Within r2SCAN meta-GGA, a tetragonal germanium disulfide(101) slab (I-42d) is found to have a surface energy of 0.55 J/m².

Within r2SCAN meta-GGA, a monoclinic CuScAs2O7(001) slab (C2) (remark: may be polar) is found to have a surface energy of 0.52 J/m².

a rhombohedral scandium chromite(11-20) slab (R3c) was studied in r2SCAN meta-GGA, where its surface energy equals 1.82 J/m².

The (02-1) surface of P (P-1) was studied in r²SCAN+rVV10, where its surface energy equals 0.15 J/m².

Within r2SCAN meta-GGA, an orthorhombic Y3AgN(101) slab (Imma) is found to have a surface energy of 1.16 J/m².

a hexagonal Hf4GaN2(10-10) slab (P63/mmc) was studied in r2SCAN meta-GGA, where its surface energy equals 1.86 J/m².

Within r2SCAN meta-GGA, the (001) surface of MnSbSe2Cl (C2/m) is found to have a surface energy of 0.17 J/m².

Within r2SCAN meta-GGA, an orthorhombic Ba2YCu2CoO7(103) slab (Pmmm) is found to have a surface energy of 0.90 J/m².

Within r2SCAN meta-GGA, the (001) surface of CaCdO2 (P4/mmm) is found to have a surface energy of 0.81 J/m².

a tetragonal ordered AgGa0.5Al0.5S2(110) slab (I-4) was studied in r2SCAN meta-GGA, where its surface energy equals 0.52 J/m².

Within r2SCAN meta-GGA, an orthorhombic beryllium diboride(010) slab (Cmcm) is found to have a surface energy of 1.29 J/m².

Within r²SCAN+rVV10, a monoclinic ordered CuBSe0.5S1.5(210) slab (C2) is found to have a surface energy of 0.64 J/m².